Relaxed structures from a DFT study of interstitial O near the interface of amorphous Al2O3 on amorphous InGaZnO4

They can include metastable forms and reference structures, such as a clean host or a free molecule. Learned potentials proposed many of the starting structures, and made any amorphous part.

A periodic cell (Al52Ga20In20O159Zn20, charge +1, net moment 1 μB), relaxed in r2SCAN:
271
Lattice="11 0 0 0 11 0 0 0 25.6374" pbc="T T T"
O 7.621 9.421 0.201
O 0.361 9.993 0.201
In 2.613 3.989 0.418
O 5.808 7.122 0.605
Zn 6.843 0.112 0.707
Zn 3.543 0.638 0.663
O 8.241 5.496 0.653
In 3.712 7.557 1.027
O 5.898 3.244 1.135
Ga 5.785 5.283 1.143
In 9.483 9.18 1.064
O 1.555 7.876 1.155
O 3.903 5.406 1.264
In 0.249 6.304 1.386
Zn 0.006 3.015 1.468
O 9.082 3.066 1.497
O 3.435 9.892 1.535
O 0.331 1.088 1.635
O 3.077 2.291 1.63
O 9.144 5.516 1.628
Zn 1.553 9.808 1.808
O 0.936 4.49 2.27
O 5.838 0.33 2.369
O 8.826 10.694 2.425
Ga 5.889 2.171 2.578
O 9.685 7.703 2.638
O 6.412 5.6 2.963
Ga 10.404 0.407 3.051
O 4.337 7.76 3.054
Ga 2.892 2.115 3.433
Zn 8.881 3.021 3.429
Zn 8.469 6.082 3.418
In 4.325 9.936 3.449
O 0.472 9.859 3.481
O 1.05 6.776 3.632
O 7.285 2.096 3.756
O 4.663 2.722 3.886
Ga 1.382 4.913 4.022
Ga 10.823 8.14 4.026
O 2.947 0.414 4.061
Zn 5.028 4.731 4.065
In 7.426 10.955 4.122
Zn 2.891 7.182 4.208
O 10.147 1.564 4.446
O 9.414 4.578 4.383
In 5.998 7.366 4.364
O 6.068 9.42 4.442
O 1.729 3.055 4.461
O 3.231 5.267 4.579
Zn 1.684 10.32 5.037
O 7.889 6.881 5.137
O 2.962 8.88 5.098
O 8.812 10.093 5.469
Ga 5.649 2.428 5.567
Zn 0.074 3.062 5.65
O 6.196 4.202 5.608
O 10.684 8.168 5.82
O 6.547 0.899 5.895
O 0.868 4.987 5.899
In 8.327 4.873 6.117
O 5.032 6.859 6.167
In 9.758 0.645 6.441
In 2.766 4.072 6.404
O 4.069 2.329 6.603
In 8.696 8.278 6.658
O 0.83 10.811 6.716
Zn 0.285 6.565 6.799
O 9.575 2.751 6.935
In 3.826 8.329 6.943
Zn 2.637 0.983 7.173
O 1.394 2.593 7.202
O 4.103 10.435 7.308
Zn 5.635 5.441 7.421
O 9.421 6.304 7.442
O 1.737 7.722 7.619
In 6.323 10.843 7.646
O 7.037 8.847 7.814
O 7.375 4.47 7.918
Ga 0.791 9.333 7.867
O 3.986 4.524 8.032
O 8.428 0.45 8.098
In 8.056 2.564 8.538
O 6.045 1.88 8.617
Ga 4.389 2.739 8.571
O 10.093 9.055 8.599
In 0.247 3.092 8.88
O 3.284 1.208 9.141
Zn 8.537 5.533 9.098
O 4.159 8.364 9.052
Ga 3.843 10.257 9.214
O 5.887 6.167 9.296
O 1.913 9.801 9.337
O 10.923 1.128 9.517
Zn 2.25 7.649 9.599
O 9.425 3.803 9.654
In 6.275 8.19 9.674
O 5.669 10.416 9.794
In 9.336 10.916 9.942
O 1.751 3.912 10.013
Ga 9.99 7.909 10.132
Zn 1.599 0.52 10.166
O 8.314 7.096 10.242
O 4.565 3.428 10.387
Ga 4.693 5.298 10.371
O 0.493 6.93 10.363
Zn 6.084 1.268 10.548
O 8.042 1.486 10.57
O 3.197 6.428 10.773
Ga 2.911 2.99 11.204
O 9.784 9.389 11.283
In 1.269 5.354 11.592
O 2.173 1.403 11.729
In 9.162 2.814 11.727
O 3.371 9.372 11.829
O 5.889 8.504 11.945
O 5.442 5.941 12.035
Zn 7.526 6.277 11.976
Ga 4.226 7.523 11.982
O 10.947 3.701 12.147
O 5.207 1.233 12.236
O 8.128 4.528 12.386
Zn 4.986 10.339 12.402
O 2.872 4.234 12.527
O 10.139 1.111 12.79
Ga 0.961 1.281 13.097
Ga 9.806 8.928 13.079
O 8.305 7.751 13.19
Ga 2.282 9.12 13.325
Zn 4.366 4.9 13.447
O 0.553 8.25 13.396
O 3.257 7.348 13.506
Ga 5.937 2.038 13.684
O 0.644 5.568 13.662
O 7.798 2.185 13.76
Ga 6.699 8.439 13.755
Al 0.006 3.974 13.898
O 1.509 10.745 13.934
O 5.886 3.839 14.014
O 6.252 10.193 14.048
Al 7.762 4.062 14.051
O 1.008 2.604 14.345
Al 0.672 6.962 14.64
O 9.495 9.921 14.568
In 9.306 1.05 14.794
O 9.48 3.842 14.825
O 7.475 5.577 15.022
O 3.117 9.229 15.097
O 5.751 7.609 15.206
O 4.147 5.693 15.345
Al 3.663 7.506 15.32
O 5.327 1.445 15.367
O 10.219 7.213 15.58
O 1.992 6.764 15.749
Al 1.945 10.418 15.674
Al 6.188 10.921 15.656
O 3.075 3.395 15.844
Al 5.846 5.675 15.829
Al 8.664 6.464 16.038
Al 9.837 8.951 16.023
Al 1.399 2.519 16.11
Al 2.489 5.049 16.108
O 7.833 0.27 16.215
O 2.235 0.989 16.307
O 8.207 8.223 16.345
O 10.536 1.863 16.43
Al 4.599 2.745 16.413
O 0.702 4.253 16.386
O 0.458 9.642 16.386
Al 9.853 3.567 16.676
O 5.758 4.082 16.778
O 5.542 9.747 16.786
Al 6.529 8.213 16.914
O 8.085 2.761 17.197
O 8.931 5.117 17.18
O 3.988 7.666 17.275
O 6.663 6.384 17.357
Al 7.312 4.272 17.604
O 2.718 10.133 17.684
Al 7.913 1.116 17.766
Al 4.202 9.31 17.835
O 4.284 1.883 17.908
O 2.607 5.214 17.872
Al 2.622 1.011 18.148
O 1.534 2.518 18.109
Al 0.976 9.543 18.101
Al 2.775 6.878 18.326
O 10.27 3.459 18.547
Al 1.145 4.304 18.493
O 1.386 7.906 18.564
O 10.201 9.046 18.596
O 6.5 0.496 18.654
Al 10.89 1.77 18.707
O 6.793 8.494 18.694
O 9.328 0.779 18.763
O 0.863 0.169 18.861
O 0.103 5.704 18.9
Al 7.232 6.779 19.113
O 7.495 4.668 19.318
Al 9.466 4.995 19.282
Al 10.707 7.391 19.291
Al 5.092 1.435 19.433
O 8.951 6.784 19.38
O 4.592 9.315 19.615
Al 9.498 10.267 19.663
Al 6.416 9.934 19.785
O 3.374 0.787 19.881
O 3.509 6.746 19.93
O 1.888 4.242 20.265
O 5.977 6.355 20.295
O 5.949 2.766 20.37
O 0.435 1.881 20.504
O 8.018 10.133 20.529
Al 0.974 0.165 20.743
Al 6.146 4.592 20.691
Al 4.887 7.728 20.712
O 2.041 9.704 20.829
O 5.609 0.294 20.905
Al 2.983 5.441 20.982
O 0.132 7.419 21.016
Al 3.745 10.347 20.973
O 9.761 4.68 21.057
O 10.444 10.337 21.106
Al 1.349 3.014 21.421
O 6.25 8.707 21.45
O 4.405 4.533 21.575
Al 6.526 1.654 21.687
Al 0.165 5.74 21.847
Al 1.687 8.129 21.757
O 3.682 8.334 21.96
O 1.954 6.303 22.117
Al 7.66 9.476 22.121
O 8.213 2.138 22.178
O 7.19 4.74 22.189
Al 8.766 3.887 22.282
O 2.744 2.378 22.369
O 1.035 0.38 22.564
O 0.649 4.04 22.625
Al 4.149 3.313 22.831
O 3.888 10.886 22.781
Al 10.656 10.159 22.873
O 9.12 8.978 23.006
O 5.593 2.285 23.067
O 7.106 10.975 23.097
Al 2.501 0.855 23.282
O 10.248 5.994 23.344
O 0.802 8.792 23.291
O 5.105 6.46 23.485
Al 6.611 5.678 23.589
Al 4.204 7.912 23.574
Al 8.419 1.169 23.699
Al 5.374 10.796 23.741
Al 9.429 7.415 23.856
O 9.27 3.71 24.028
O 9.956 0.415 24.127
O 7.681 7.043 24.126
Al 0.022 4.245 24.236
O 5.441 9.085 24.234
O 4.026 3.412 24.599
O 2.909 8.048 24.732
O 6.596 4.401 24.852
O 2.155 0.699 24.958
Al 5.683 2.65 24.958
Al 1.131 8.44 25.029
O 7.521 1.826 25.1
Al 6.659 8.135 25.126
O 5.216 0.795 25.222
O 0.457 2.709 25.198
O 1.029 5.232 25.342
Al 0.413 0.86 25.396
O 10.322 7.692 25.39
Ga 8.219 3.547 25.585

A periodic cell (Al52Ga20In20O159Zn20, charge -1, net moment 1 μB), relaxed in r2SCAN:
271
Lattice="11 0 0 0 11 0 0 0 25.6374" pbc="T T T"
O 7.626 9.674 -0.001
O 5.284 6.917 0.106
O 0.187 9.889 0.248
Ga 8.251 3.705 0.259
In 2.493 3.861 0.48
Zn 3.504 0.515 0.645
Zn 6.901 0.318 0.66
Ga 5.541 5.194 0.954
O 8.908 5.282 1.006
O 5.795 3.197 1.118
In 10.893 6.093 1.087
In 3.401 7.383 1.103
O 1.304 7.7 1.129
In 9.248 8.953 1.143
O 3.718 5.256 1.439
O 3.061 2.158 1.649
O 9.038 2.628 1.575
O 7.148 8.101 1.576
O 3.272 9.82 1.575
Zn 10.94 2.871 1.678
O 0.359 0.947 1.75
Zn 1.4 9.654 1.805
O 0.845 4.49 2.192
O 5.786 0.255 2.338
Ga 5.707 2.102 2.531
O 9.794 7.405 2.539
O 8.773 10.53 2.524
O 6.352 5.542 2.67
Zn 8.48 5.772 2.869
O 4.289 7.721 2.991
Ga 10.355 0.245 3.112
In 4.208 9.895 3.441
Ga 2.803 2.025 3.453
Zn 8.818 2.835 3.478
O 0.444 9.716 3.526
O 7.103 2.084 3.741
O 1.298 6.777 3.771
In 6.222 7.457 3.766
O 4.559 2.693 3.869
Zn 4.998 4.762 3.913
Ga 1.388 4.919 3.95
Ga 10.882 7.917 3.937
In 7.328 10.952 4.128
O 2.894 0.381 4.214
O 9.319 4.51 4.219
O 1.58 3.03 4.32
O 10.075 1.456 4.474
Zn 3.118 7.089 4.515
O 3.233 5.135 4.607
O 5.936 9.416 4.567
O 7.95 6.912 4.767
Zn 1.655 10.108 5.092
O 3.119 8.873 5.196
O 6.184 4.253 5.42
Ga 5.703 2.466 5.454
O 8.714 10.114 5.478
Zn 0.091 3.007 5.626
O 10.59 8.109 5.703
O 5.196 6.795 5.789
O 6.674 1.014 5.95
O 0.808 4.932 5.876
In 8.195 5.035 5.861
In 2.76 4.102 6.426
In 8.572 8.239 6.392
In 9.803 0.547 6.473
O 4.173 2.416 6.59
In 4.72 8.605 6.607
Zn 0.166 6.533 6.734
O 0.822 10.734 6.734
O 9.768 2.62 7.042
Zn 2.763 0.999 7.052
O 1.499 2.552 7.16
Zn 5.616 5.449 7.226
O 4.295 10.59 7.218
O 9.225 6.371 7.299
O 6.856 8.835 7.577
O 7.383 4.414 7.7
O 1.492 7.617 7.652
In 6.441 10.98 7.702
Ga 0.809 9.294 7.934
O 4.027 4.588 8.029
O 8.486 0.441 8.155
In 8.116 2.599 8.481
Ga 4.434 2.761 8.548
O 6.109 1.939 8.696
O 10.112 9.148 8.712
In 0.246 3.075 8.801
O 4.266 8.353 8.753
Zn 8.382 5.579 8.963
O 3.356 1.209 9.076
Ga 3.898 10.221 9.059
O 6 6.145 9.167
Zn 2.402 7.491 9.317
O 2.033 9.811 9.293
O 0.002 1.171 9.618
O 9.405 3.875 9.608
In 6.299 8.192 9.607
O 5.713 10.388 9.759
O 1.713 3.962 9.959
In 9.43 10.936 10.007
Zn 1.727 0.537 10.13
O 8.3 7.142 10.194
Ga 10.008 7.93 10.163
Ga 4.749 5.327 10.256
O 4.546 3.467 10.361
O 0.497 6.948 10.392
Zn 6.138 1.261 10.575
O 8.093 1.49 10.585
O 3.289 6.493 10.658
Ga 2.877 3.073 11.165
O 9.782 9.386 11.355
In 1.213 5.397 11.575
O 2.208 1.463 11.721
In 9.194 2.859 11.685
O 5.479 5.95 11.944
Zn 7.545 6.298 11.946
Ga 4.242 7.545 11.948
O 5.907 8.518 11.929
O 3.386 9.376 11.856
O 10.976 3.701 12.146
O 5.242 1.237 12.241
O 8.162 4.555 12.389
Zn 4.985 10.348 12.415
O 2.85 4.335 12.477
O 10.159 1.144 12.814
Ga 0.991 1.3 13.094
Ga 9.811 8.923 13.136
O 8.303 7.746 13.209
Ga 2.289 9.112 13.338
Zn 4.361 4.974 13.41
O 3.31 7.312 13.491
O 0.565 8.26 13.45
Ga 5.927 2.073 13.697
O 0.576 5.599 13.656
O 7.785 2.208 13.784
Ga 6.692 8.439 13.758
Al 0.018 3.98 13.901
O 1.551 10.767 13.938
O 5.877 3.884 13.978
Al 7.775 4.077 14.047
O 6.249 10.195 14.051
O 1.049 2.631 14.346
O 9.502 9.924 14.619
Al 0.65 6.96 14.68
In 9.302 1.06 14.8
O 9.493 3.838 14.827
O 7.483 5.578 15.034
O 3.121 9.211 15.091
O 5.745 7.605 15.207
Al 3.672 7.497 15.33
O 5.313 1.458 15.373
O 4.153 5.692 15.373
O 10.208 7.219 15.638
O 2.001 6.759 15.736
Al 1.975 10.425 15.697
Al 6.178 10.928 15.659
Al 5.852 5.661 15.835
O 3.083 3.418 15.896
Al 1.414 2.538 16.122
Al 8.638 6.48 16.081
Al 9.838 8.963 16.096
O 7.819 0.283 16.214
Al 2.505 5.074 16.174
O 2.255 1.009 16.314
O 10.552 1.87 16.423
O 0.716 4.272 16.399
O 8.184 8.239 16.36
O 0.484 9.635 16.389
Al 4.589 2.732 16.458
Al 9.854 3.567 16.675
O 5.762 4.066 16.779
O 5.524 9.748 16.77
Al 6.503 8.217 16.929
O 8.088 2.753 17.194
O 8.916 5.106 17.189
O 3.996 7.667 17.33
O 6.66 6.382 17.357
Al 7.302 4.25 17.624
O 2.721 10.14 17.654
Al 7.885 1.112 17.779
O 2.609 5.252 17.944
Al 4.21 9.328 17.872
O 4.281 1.888 17.96
O 1.531 2.534 18.119
Al 1.003 9.538 18.107
Al 2.616 1.024 18.184
O 10.269 3.46 18.526
Al 1.123 4.317 18.512
Al 2.846 6.9 18.476
O 1.414 7.91 18.61
O 10.191 9.045 18.552
O 6.478 0.513 18.657
O 9.321 0.756 18.736
Al 10.875 1.765 18.69
O 6.753 8.497 18.701
O 0.866 0.173 18.836
O 0.074 5.725 18.845
Al 7.188 6.796 19.136
Al 9.437 5.008 19.231
O 7.486 4.652 19.326
O 8.921 6.803 19.342
Al 10.695 7.395 19.28
Al 5.09 1.438 19.506
O 4.554 9.439 19.599
Al 9.446 10.245 19.649
Al 6.333 9.91 19.818
O 3.311 0.832 19.941
O 3.504 6.747 20.123
O 1.795 4.243 20.321
O 5.994 6.313 20.345
O 5.963 2.765 20.445
O 0.39 1.865 20.481
O 7.965 10.128 20.518
Al 0.95 0.155 20.722
Al 6.175 4.559 20.76
O 1.997 9.695 20.813
O 5.593 0.327 20.923
O 9.754 4.693 20.964
O 0.101 7.427 21.011
Al 3.715 10.325 20.982
Al 2.892 5.41 21.076
O 10.406 10.335 21.08
Al 4.943 7.472 21.235
Al 1.246 2.992 21.449
O 6.201 8.746 21.512
O 4.331 4.499 21.612
Al 6.569 1.635 21.803
Al 0.033 5.764 21.846
Al 1.655 8.147 21.797
O 3.579 8.419 22.101
O 8.225 2.327 22.224
O 1.82 6.26 22.202
Al 7.581 9.61 22.162
O 7.159 4.845 22.302
Al 8.832 4.186 22.399
O 0.981 0.393 22.534
O 2.622 2.419 22.492
O 0.421 3.965 22.643
O 3.865 10.938 22.791
Al 4.087 3.304 22.875
Al 10.576 10.2 22.866
O 5.093 6.657 22.987
O 9.036 9.041 22.998
O 7.006 0.104 23.056
O 5.566 2.366 23.107
O 9.732 5.928 23.109
Al 2.435 0.815 23.302
O 0.719 8.823 23.283
Al 6.501 5.825 23.655
Al 4.141 7.974 23.739
Al 8.638 1.657 23.826
Al 9.195 7.438 23.797
Al 5.345 10.815 23.775
O 9.968 0.522 24.161
O 9.282 3.504 24.181
Al 0.06 3.89 24.325
O 7.504 7.169 24.285
O 5.346 9.143 24.401
O 4.005 3.511 24.643
O 2.748 7.976 24.774
O 2.084 0.519 24.965
Al 5.675 2.668 24.96
O 6.565 4.568 24.978
Al 0.962 8.388 25.018
O 7.463 1.971 25.15
O 5.156 0.844 25.231
O 0.971 5.112 25.185
O 10.193 7.64 25.248
O 0.551 2.558 25.372
Al 0.372 0.709 25.507
Al 6.532 8.19 25.462

A periodic cell (Al52Ga20In20O159Zn20, charge -2), relaxed in r2SCAN:
271
Lattice="11 0 0 0 11 0 0 0 25.6374" pbc="T T T"
O 5.271 6.934 0.094
Ga 8.236 3.679 0.198
O 0.195 9.914 0.221
In 2.45 3.835 0.477
Zn 6.899 0.271 0.672
Zn 3.492 0.528 0.656
O 8.992 5.264 0.811
Ga 5.456 5.169 0.919
O 5.718 3.174 1.092
In 10.946 6.108 1.104
In 3.402 7.41 1.098
O 1.317 7.729 1.127
In 9.178 9.018 1.094
O 3.651 5.271 1.397
O 8.97 2.68 1.598
O 3.248 9.843 1.59
O 0.3 0.963 1.734
O 3.012 2.153 1.675
Zn 10.878 2.885 1.684
O 7.216 7.943 1.669
Zn 1.37 9.668 1.802
O 0.83 4.474 2.205
Zn 8.12 6.255 2.173
O 5.76 0.258 2.346
Ga 5.67 2.106 2.523
O 9.803 7.432 2.464
O 8.724 10.565 2.509
O 6.279 5.48 2.627
O 4.27 7.736 2.993
Ga 10.317 0.25 3.107
Ga 2.762 2.04 3.486
Zn 8.76 2.937 3.485
O 0.405 9.713 3.511
In 4.177 9.913 3.461
O 7.069 2.115 3.733
In 6.216 7.481 3.739
O 1.261 6.769 3.75
O 4.532 2.69 3.874
Zn 4.973 4.765 3.911
Ga 10.833 7.903 3.914
Ga 1.367 4.918 3.974
In 7.316 10.975 4.131
O 2.855 0.39 4.248
O 1.558 3.047 4.38
O 10.035 1.423 4.476
O 9.556 4.273 4.535
Zn 3.089 7.092 4.506
O 3.223 5.144 4.6
O 5.909 9.44 4.58
O 7.933 6.953 4.773
Zn 1.603 10.086 5.087
O 3.09 8.872 5.199
Ga 5.719 2.486 5.436
O 6.183 4.278 5.4
O 8.687 10.121 5.485
Zn 10.918 3.158 5.571
O 10.582 8.124 5.682
In 8.186 5.099 5.798
O 5.182 6.803 5.788
O 0.873 4.992 5.946
O 6.696 1.044 5.956
In 2.753 4.094 6.434
In 8.556 8.252 6.382
In 9.816 0.548 6.456
O 4.201 2.43 6.592
In 4.714 8.615 6.594
Zn 0.159 6.569 6.748
O 0.819 10.731 6.746
Zn 2.774 1.009 7.022
O 9.826 2.569 7.123
O 1.54 2.544 7.193
Zn 5.626 5.444 7.201
O 4.3 10.601 7.213
O 9.22 6.412 7.305
O 6.845 8.848 7.58
O 7.404 4.423 7.661
O 1.486 7.647 7.671
In 6.451 10.99 7.696
O 4.046 4.593 8.046
Ga 0.814 9.319 7.962
O 8.491 0.434 8.157
In 8.127 2.611 8.459
Ga 4.442 2.759 8.545
O 6.123 1.948 8.699
O 10.121 9.164 8.743
In 0.264 3.061 8.79
O 4.266 8.367 8.753
Zn 8.381 5.588 8.938
O 3.379 1.207 9.092
Ga 3.906 10.238 9.056
O 6.014 6.154 9.152
Zn 2.409 7.51 9.321
O 2.043 9.829 9.314
O 9.408 3.888 9.609
In 6.301 8.199 9.595
O 0.001 1.202 9.715
O 5.718 10.393 9.768
O 1.715 3.966 9.972
In 9.43 10.939 10.007
Zn 1.742 0.557 10.141
Ga 4.744 5.327 10.211
O 8.301 7.142 10.199
Ga 10.006 7.935 10.178
O 4.554 3.466 10.367
O 0.501 6.963 10.418
Zn 6.145 1.274 10.573
O 8.097 1.491 10.595
O 3.294 6.493 10.65
Ga 2.886 3.081 11.169
O 9.77 9.389 11.373
In 9.219 2.87 11.648
In 1.217 5.398 11.576
O 2.234 1.469 11.743
O 5.483 5.944 11.922
Zn 7.546 6.284 11.931
Ga 4.252 7.536 11.942
O 5.914 8.514 11.936
O 3.396 9.368 11.861
O 5.255 1.233 12.245
O 10.989 3.701 12.154
O 8.173 4.546 12.395
Zn 5.003 10.343 12.396
O 2.85 4.339 12.488
O 10.164 1.156 12.833
Ga 0.998 1.305 13.096
Ga 9.811 8.917 13.146
O 8.31 7.73 13.222
Ga 2.296 9.11 13.336
Zn 4.376 4.976 13.39
O 3.323 7.304 13.49
O 0.571 8.261 13.46
Ga 5.93 2.07 13.702
O 0.576 5.598 13.664
O 7.781 2.204 13.818
Ga 6.697 8.431 13.756
Al 0.02 3.978 13.904
O 1.556 10.765 13.938
O 5.878 3.884 13.98
Al 7.784 4.067 14.049
O 6.26 10.187 14.054
O 1.053 2.633 14.356
O 9.504 9.916 14.632
Al 0.655 6.959 14.685
In 9.307 1.054 14.803
O 9.5 3.841 14.837
O 7.487 5.566 15.04
O 3.125 9.205 15.091
O 5.749 7.596 15.208
Al 3.679 7.49 15.327
O 5.313 1.449 15.377
O 4.157 5.685 15.375
O 10.216 7.215 15.649
O 2.009 6.755 15.738
Al 1.978 10.42 15.693
Al 6.186 10.921 15.659
Al 5.854 5.648 15.833
O 3.085 3.412 15.903
Al 1.416 2.534 16.128
Al 8.645 6.471 16.078
Al 9.84 8.957 16.111
O 7.824 0.277 16.221
Al 2.513 5.07 16.175
O 2.252 1.003 16.316
O 10.554 1.868 16.431
O 0.722 4.27 16.413
O 8.186 8.226 16.365
O 0.491 9.63 16.389
Al 4.591 2.723 16.459
Al 9.854 3.563 16.681
O 5.763 4.056 16.782
O 5.53 9.742 16.769
Al 6.503 8.206 16.93
O 8.089 2.751 17.203
O 8.917 5.104 17.195
O 4.003 7.663 17.331
O 6.654 6.37 17.363
Al 7.301 4.25 17.63
O 2.727 10.134 17.653
Al 7.887 1.11 17.782
O 2.616 5.251 17.946
Al 4.217 9.325 17.874
O 4.278 1.877 17.959
O 1.534 2.529 18.122
Al 1.009 9.533 18.105
Al 2.614 1.015 18.185
O 10.269 3.455 18.531
Al 1.125 4.316 18.508
Al 2.851 6.899 18.477
O 10.191 9.041 18.543
O 1.414 7.904 18.603
O 6.479 0.511 18.657
O 9.324 0.751 18.737
Al 10.878 1.761 18.692
O 6.757 8.49 18.701
O 0.871 0.168 18.831
O 0.072 5.721 18.84
Al 7.188 6.789 19.14
Al 9.438 5.004 19.236
O 7.485 4.651 19.332
O 8.922 6.8 19.347
Al 10.699 7.39 19.282
Al 5.084 1.431 19.503
O 4.559 9.435 19.599
Al 9.449 10.241 19.65
Al 6.337 9.903 19.824
O 3.305 0.822 19.941
O 3.503 6.75 20.124
O 1.795 4.243 20.316
O 5.991 6.314 20.347
O 5.944 2.766 20.436
O 0.395 1.86 20.48
O 7.97 10.125 20.519
Al 0.967 0.15 20.719
Al 6.163 4.56 20.768
O 2.008 9.681 20.804
O 5.586 0.322 20.916
O 9.753 4.686 20.968
O 0.11 7.418 21.007
Al 3.724 10.315 20.991
Al 2.888 5.412 21.073
O 10.42 10.332 21.07
Al 4.948 7.469 21.251
Al 1.246 2.992 21.448
O 6.207 8.75 21.514
O 4.327 4.503 21.608
Al 6.549 1.633 21.793
Al 1.667 8.142 21.804
Al 0.034 5.761 21.857
O 3.592 8.417 22.114
O 8.205 2.317 22.189
O 1.825 6.26 22.204
Al 7.591 9.607 22.171
O 7.153 4.847 22.306
Al 8.816 4.162 22.388
O 1 0.382 22.525
O 2.628 2.414 22.471
O 0.439 3.973 22.644
O 3.879 10.936 22.795
Al 4.079 3.311 22.874
Al 10.583 10.193 22.859
O 7.015 0.124 23.039
O 5.104 6.652 22.985
O 9.052 9.021 22.971
O 5.556 2.373 23.098
O 9.74 5.924 23.116
Al 2.448 0.819 23.299
O 0.731 8.826 23.271
Al 6.51 5.835 23.671
Al 8.59 1.602 23.787
Al 9.2 7.434 23.812
Al 4.162 7.963 23.765
Al 5.358 10.794 23.793
O 9.964 0.522 24.122
O 9.265 3.48 24.131
Al 0.026 3.919 24.319
O 7.514 7.165 24.318
O 5.35 9.136 24.419
O 3.981 3.504 24.637
O 2.744 7.988 24.765
O 2.081 0.573 24.964
Al 5.649 2.644 24.955
O 6.544 4.565 24.98
Al 0.957 8.403 25.014
O 7.447 1.971 25.13
O 5.141 0.837 25.228
O 0.971 5.118 25.178
O 10.213 7.658 25.241
O 0.503 2.58 25.373
Al 0.357 0.729 25.493
Al 6.574 8.212 25.542
O 7.632 9.712 25.524
